PBEsol predicts that tetragonal Li2KICl2 in I-42m, No. 121 has a volume of 26.0 Å³/atom.